Calculated properties

1. amorphous InGaZnO4 of low density (5.53 g/cm³), Zn atom (bonded to 4 O; 3.50 Å from the defect) at interstitial H (charge -1; as H on metal; nearest metals Ga at 1.6 Å, Zn at 2.0 Å, Ga at 2.6 Å, Zn at 3.1 Å and In at 3.2 Å): HSE06 on r²SCAN geometries (remark: such values missed their lab check; a learned potential made the glass; usually not the lowest form at this charge) quadrupole coupling C_Q of ⁶⁷Zn 26.8 MHz
2. amorphous phase of In-Ga-Zn-O with 2:1:1 cation stoichiometry, In atom (bonded to 5 O; 3.69 Å from the defect) at an O vacancy (charge +2; the missing O was bonded to 3 In; nearest metals In at 2.2 Å, In at 2.5 Å, Ga at 2.7 Å, Zn at 2.7 Å and Zn at 2.8 Å): r²SCAN (remark: such values missed their lab check, which had only other elements; a learned potential made the glass; includes a lasting rearrangement of the glass) quadrupole coupling C_Q of ¹¹⁵In -297 MHz, field-gradient asymmetry η 0.43
3. monoclinic ZrO₂ (space group P2₁/c, no. 14), Hᵢ, net magnetization 1 μB (q = 0), 0 μB (q = -1), metastable geometry for q = -1: HISS (remark: one charge is never the lowest (negative U); a lower electronic state was found; such barriers missed their lab check, and real ones can be far lower) classical capture barrier from the configuration-coordinate curves (electron capture at charge 0) 0.14 eV, Marcus capture barrier (electron capture at charge 0) 0.14 eV
4. Ru(0001), with a quarter layer of O in hcp hollows (2×2), C atom (bonded to O and Ru, and to 3 Ru of the surface; one of 3 alike) of intact adsorbed tricarbonyl(2,3-dimethylbutadiene)ruthenium, coverage 0.99 per nm²: RPBE ΔSCF on r²SCAN+rVV10 geometries (remark: its lab check passed, but had no case like this; at best metastable, as a reacted form is lower) core-level C 1s binding energy (from the Fermi level, calibrated to one measured line) 285.45 eV